Simulation summary

compound & space group & case & functional & remark & result & expt. \\
\hline
Ga$_4$AlSb$_3$As$_2$ & Imm2 & - & r2SCAN+D4 & - & theoretical direct gap E$_g$,dir 0.466 eV & - \\
Fe$_2$GaV & Fm-3m & -2.25% biaxial strain in the (001) plane & MN15-L & doubtful: the gap is so narrow that the bands may be crossed or inverted & theoretical direct gap E$_g$,dir 0.376 eV & - \\
lanthanum copper oxysulfide (LaCuOS) & Cmme & - & PBE0 & - & theoretical direct gap E$_g$,dir 3.172 eV & LaCuOS (tetragonal, P4/nmm): band gap 3.14 eV (direct) \\
Sr$_2$SnI$_6$ & C2/m & - & HSE06+D3(BJ) & - & theoretical direct gap E$_g$,dir 3.125 eV; hole eff. mass (directional harmonic avg.) 0.860 m₀; Hill-averaged shear modulus G$_H$ 7.01 GPa; Hill Young's modulus E$_H$ 18.27 GPa; Poisson's ratio (Voigt–Reuss–Hill average) 0.304 & - \\